DFT results

PBEsol run on BaSrPt2As2 [P-3m1], neutral Ba vacancy, 24-atom cell finished: average outward displacement of the defect's nearest neighbors = 0.019 Å, maximum host-atom displacement = 0.067 Å
PBEsol run on GeO8Si3 [Cmmm], neutral Si-site vacancy (site 2 of 2), 24-atom cell finished: average outward displacement of the defect's nearest neighbors = 0.101 Å, maximum host-atom displacement = 0.122 Å
PBE+D3(BJ) run on BiSSbTe2 [R3m], neutral Sb antisite on the Bi site, 35-atom cell finished: average outward displacement of the defect's nearest neighbors = -0.049 Å, maximum host-atom displacement = 0.079 Å
PBEsol run on Cu2O5S2Sc2Sr3 [I4/mmm], neutral Cu-site vacancy, 28-atom cell finished: average outward displacement of the defect's nearest neighbors = 0.017 Å, maximum host-atom displacement = 0.295 Å
PBEsol run on GaInN2 [P3m1], neutral In-site vacancy, 36-atom cell finished: average outward displacement of the defect's nearest neighbors = 0.063 Å, maximum host-atom displacement = 0.234 Å
PBE run on Cd8S4Se3Te [Pm], neutral S antisite on the Se site (site 3 of 3), 32-atom cell finished: average outward displacement of the defect's nearest neighbors = -0.078 Å, maximum host-atom displacement = 0.080 Å
PBEsol run on Hf2MoN4Nb [P-6m2], neutral N-site vacancy (next to 3 Hf and 3 Nb), 32-atom cell finished: average outward displacement of the defect's nearest neighbors = 0.004 Å, maximum host-atom displacement = 0.044 Å
PBEsol run on Al2As3Ga [P3m1], neutral As-site vacancy (next to 3 Al and 1 Ga), under +1% of biaxial strain in the (0001) plane ({111} on the underlying cubic axes), 54-atom cell finished: average outward displacement of the defect's nearest neighbors = -0.265 Å, maximum host-atom displacement = 0.719 Å
PBE run on BiLi2NbO6 [R3], neutral Bi antisite on the Nb site, 40-atom cell finished: average outward displacement of the defect's nearest neighbors = 0.125 Å, maximum host-atom displacement = 0.174 Å
PBEsol run on B2 ruthenium monoaluminide, neutral Ru-site vacancy, 32-atom cell finished: average outward displacement of the defect's nearest neighbors = 0.005 Å, maximum host-atom displacement = 0.011 Å
rev-vdW-DF2 run on AlB3N4 [Pm], neutral N-site vacancy (site 1 of 4), 32-atom cell finished: average outward displacement of the defect's nearest neighbors = 0.124 Å, maximum host-atom displacement = 0.357 Å
PBEsol run on CN2Nb3 [P-6m2], neutral N antisite on the C site, 24-atom cell finished: average outward displacement of the defect's nearest neighbors = 0.003 Å, maximum host-atom displacement = 0.012 Å
PBEsol run on AlAs4Ga2In [P3m1], neutral As-site vacancy (next to 3 Ga and 1 In), 32-atom cell finished: average outward displacement of the defect's nearest neighbors = -0.273 Å, maximum host-atom displacement = 1.099 Å
PBE run on CdS2Se2Zn3 [P3m1], neutral Zn-site vacancy (next to 4 Se), 32-atom cell finished: average outward displacement of the defect's nearest neighbors = -0.091 Å, maximum host-atom displacement = 0.187 Å
PBE+D3(BJ) run on Ga4SSe2Te [P3m1], neutral Ga antisite on the Se site (site 1 of 2), 32-atom cell finished: average outward displacement of the defect's nearest neighbors = 0.080 Å, maximum host-atom displacement = 0.120 Å
r2SCAN run on BaO6SrTiZr [F-43m], neutral Sr-site vacancy, 40-atom cell finished: average outward displacement of the defect's nearest neighbors = 0.125 Å, maximum host-atom displacement = 0.126 Å
PBE+D3(BJ) run on SSe3Ti2 [P3m1], neutral Se-site vacancy (site 2 of 3), 24-atom cell finished: average outward displacement of the defect's nearest neighbors = 0.115 Å, maximum host-atom displacement = 0.117 Å
PBEsol run on tetragonal lead(II) titanate [P4mm], neutral O-site vacancy (next to 1 Ti), 30-atom cell finished: average outward displacement of the defect's nearest neighbors = 0.409 Å, maximum host-atom displacement = 0.541 Å
PBE run on In2Al2As3P [Fmm2], neutral P vacancy, 40-atom cell finished: average outward displacement of the defect's nearest neighbors = -0.108 Å, maximum host-atom displacement = 0.520 Å
PBE run on Cd3Hg3Se2Te4 [P3m1], neutral Hg-site vacancy (site 3 of 3), 36-atom cell finished: average outward displacement of the defect's nearest neighbors = -0.292 Å, maximum host-atom displacement = 0.310 Å
r2SCAN run on C49 zirconium disilicide, neutral Si-site vacancy (next to 2 Si and 6 Zr), 30-atom cell finished: average outward displacement of the defect's nearest neighbors = -0.043 Å, maximum host-atom displacement = 0.266 Å
PBEsol run on L11 CuNi, neutral Ni-site vacancy, 32-atom cell finished: average outward displacement of the defect's nearest neighbors = -0.019 Å, maximum host-atom displacement = 0.037 Å
PBE run on MoN2W [P3m1], neutral N-site vacancy (site 4 of 4), under -2% of biaxial strain in the (0001) plane, 32-atom cell finished: average outward displacement of the defect's nearest neighbors = -0.019 Å, maximum host-atom displacement = 0.058 Å
PBEsol run on As2GaIn2P [P3m1], neutral In antisite on the As site (next to 4 In), 24-atom cell finished: average outward displacement of the defect's nearest neighbors = 0.118 Å, maximum host-atom displacement = 0.244 Å
PBE run on zinc telluride [I-4m2], neutral Te antisite on the Zn site, under -1.2% of biaxial strain in the (001) plane, 32-atom cell finished: average outward displacement of the defect's nearest neighbors = 0.301 Å, maximum host-atom displacement = 0.433 Å
PBEsol run on Al3As2P [P3m1], neutral P antisite on the Al site (next to 1 As and 3 P), under +1.2% of biaxial strain in the (0001) plane ({111} on the underlying cubic axes), 24-atom cell finished: average outward displacement of the defect's nearest neighbors = -0.006 Å, maximum host-atom displacement = 0.084 Å
r2SCAN run on MgInAlO4 [Imma], neutral Mg vacancy, 28-atom cell finished: average outward displacement of the defect's nearest neighbors = 0.159 Å, maximum host-atom displacement = 0.234 Å
r2SCAN run on IrSi2Ti [P21/m], neutral Ir antisite on the Si site (6-fold site), 32-atom cell finished: average outward displacement of the defect's nearest neighbors = 0.183 Å, maximum host-atom displacement = 0.598 Å
PBE run on HfTiC2 [R-3m], neutral Hf vacancy, 28-atom cell finished: average outward displacement of the defect's nearest neighbors = 0.070 Å, maximum host-atom displacement = 0.072 Å
PBEsol run on stannite-type CuInSe4Zn2, neutral In-site vacancy, 32-atom cell finished: average outward displacement of the defect's nearest neighbors = -0.205 Å, maximum host-atom displacement = 0.208 Å
PBE run on Mg5Zn3O8 [P-1], neutral Mg-on-Zn antisite (site 1 of 2), 32-atom cell finished: average outward displacement of the defect's nearest neighbors = -0.030 Å, maximum host-atom displacement = 0.033 Å
r²SCAN+D3(BJ) run on GeSSe [P-3m1], neutral S antisite on the Ge site (next to 6 Se), 54-atom cell finished: average outward displacement of the defect's nearest neighbors = 0.001 Å, maximum host-atom displacement = 0.033 Å